First-principles data

trigonal Br1 Cd2 Cl1 H2 O2 (space group P3m1, trigonal), (11-20)-oriented surface, 9.2 Å slab; PBEsol; slab thickness d between the centres of the outermost atoms 8.589 Å; minimum nearest-neighbour distance 0.977 Å
trigonal Au1 S2 Y1 (space group P3m1, trigonal), (11-20)-oriented surface, 11.0 Å slab; PBE; slab thickness d between the centres of the outermost atoms 9.420 Å
LuTaO4 (space group Pc), (010) surface, 10.2 Å film; PBE (remark: doubtful); slab thickness d between the centres of the outermost atoms 10.03 Å
hexagonal H1 Se1 Y1 (space group P-6m2, hexagonal), (11-20)-oriented surface, 3.8 Å slab; PBEsol; slab thickness d between the centres of the outermost atoms 2.479 Å; minimum nearest-neighbour distance 2.099 Å
monoclinic NaOH (space group P21/m, monoclinic), (010)-oriented surface, 8.4 Å slab; r²SCAN; slab thickness d between the centres of the outermost atoms 7.821 Å; minimum nearest-neighbour distance 0.964 Å
cotunnite-type CaH2 (space group Pnma), (100) surface, 11.8 Å film; PBE; slab thickness d between the centres of the outermost atoms 10.91 Å; minimum nearest-neighbour distance 2.175 Å
orthorhombic H4 Li1 N2 Na1 (space group Fdd2, orthorhombic), (010)-oriented surface, 10.5 Å slab; PBEsol; slab thickness d between the centres of the outermost atoms 10.67 Å; minimum nearest-neighbour distance 1.030 Å
monoclinic H1 K1 S1 (space group P21/m, monoclinic), (010)-oriented surface, 9.7 Å slab; PBEsol; slab thickness d between the centres of the outermost atoms 8.425 Å; minimum nearest-neighbour distance 1.362 Å
NiH (space group Fm-3m), (110) surface, 5.3 Å film; PBE; slab thickness d between the centres of the outermost atoms 3.857 Å; minimum nearest-neighbour distance 1.702 Å
ferroelectric orthorhombic ZrO2, (100)-oriented surface, 7.9 Å slab; PBEsol; slab thickness d between the centres of the outermost atoms 7.169 Å
TaVH (space group Cm), (010) surface, 8.1 Å film; PBEsol; slab thickness d between the centres of the outermost atoms 6.990 Å; minimum nearest-neighbour distance 1.742 Å
CsRbH2 (space group R-3m), (11-20) surface, 10.7 Å film; PBEsol; slab thickness d between the centres of the outermost atoms 8.714 Å; minimum nearest-neighbour distance 2.836 Å
trigonal N2 Ta1 W1 (space group P3m1, trigonal), (11-20)-oriented surface, 4.5 Å slab; PBEsol; slab thickness d between the centres of the outermost atoms 3.323 Å
hexagonal GeSb2Te4 (space group R-3m, rhombohedral), (10-11)-oriented surface, 7.5 Å slab; PBE (remark: doubtful); slab thickness d between the centres of the outermost atoms 8.246 Å
orthorhombic Cr1 H1 Ti1 (space group Amm2, orthorhombic), (010)-oriented surface, 4.8 Å slab; PBE (remark: doubtful); slab thickness d between the centres of the outermost atoms 5.571 Å; minimum nearest-neighbour distance 1.712 Å
tetragonal TiH2, (101)-oriented surface, 10.2 Å slab; PBE; slab thickness d between the centres of the outermost atoms 9.329 Å; minimum nearest-neighbour distance 1.881 Å
cotunnite-type BaH2, (010)-oriented surface, 4.1 Å slab; PBEsol; slab thickness d between the centres of the outermost atoms 2.674 Å; minimum nearest-neighbour distance 2.628 Å
fcc LaH3, (110)-oriented surface, 5.8 Å slab; PBEsol; slab thickness d between the centres of the outermost atoms 4.107 Å; minimum nearest-neighbour distance 2.147 Å
NbH (space group I4/mmm), (001) surface, 5.9 Å film; PBEsol; slab thickness d between the centres of the outermost atoms 4.099 Å; minimum nearest-neighbour distance 1.821 Å
fluorite-type LaH2, (110)-oriented surface, 4.0 Å slab; PBEsol; slab thickness d between the centres of the outermost atoms 1.970 Å; minimum nearest-neighbour distance 2.289 Å
rock-salt HoBi, (001)-oriented surface, 6.3 Å slab; PBEsol (remark: doubtful); slab thickness d between the centres of the outermost atoms 3.533 Å
trigonal Al1 H1 Sn1 Sr1 (space group P3m1, trigonal), (11-20)-oriented surface, 6.7 Å slab; r²SCAN; slab thickness d between the centres of the outermost atoms 6.307 Å; minimum nearest-neighbour distance 1.657 Å
trigonal Te (space group P3121, trigonal), (0001)-oriented surface, 4.0 Å slab; PBEsol; slab thickness d between the centres of the outermost atoms 1.572 Å
monoclinic Cu3 In1 O2 (space group P2, monoclinic), (100)-oriented surface, 13.7 Å slab; PBE (remark: doubtful); slab thickness d between the centres of the outermost atoms 12.17 Å
rock-salt LiH, (110)-oriented surface, 5.6 Å slab; PBEsol; slab thickness d between the centres of the outermost atoms 4.184 Å
orthorhombic C1 Li1 (space group Immm, orthorhombic), (100)-oriented surface, 10.9 Å slab; r²SCAN (remark: doubtful); slab thickness d between the centres of the outermost atoms 8.913 Å
orthorhombic Ga1 H3 Zr1 (space group Cmcm, orthorhombic), (001)-oriented surface, 10.9 Å slab; PBEsol (remark: doubtful: the cells may differ in a second way, such as a distortion that only some of them made, so their differences needn't come from the stated change); slab thickness d between the centres of the outermost atoms 10.19 Å; minimum nearest-neighbour distance 1.864 Å
rhombohedral Ga2 Li3 (space group R-3m, rhombohedral), (0001)-oriented surface, 18.4 Å slab; PBEsol; slab thickness d between the centres of the outermost atoms 17.10 Å; minimum nearest-neighbour distance 2.560 Å
Au3AgIn (space group P3m1), (11-20) surface, 4.6 Å film; PBE; slab thickness d between the centres of the outermost atoms 2.817 Å
rhombohedral Ag1 F2 H1 (space group R-3m, rhombohedral), (11-20)-oriented surface, 3.7 Å slab; PBEsol; slab thickness d between the centres of the outermost atoms 1.935 Å; minimum nearest-neighbour distance 1.145 Å
trigonal Al1 Ba1 H1 Si1 (space group P3m1, trigonal), (11-20)-oriented surface, 8.6 Å slab; PBEsol; slab thickness d between the centres of the outermost atoms 8.913 Å; minimum nearest-neighbour distance 1.670 Å
rhombohedral C1 Ge1 Si2 (space group R3m, rhombohedral), (11-20)-oriented surface, 5.0 Å slab; PBEsol; slab thickness d between the centres of the outermost atoms 4.694 Å; minimum nearest-neighbour distance 1.800 Å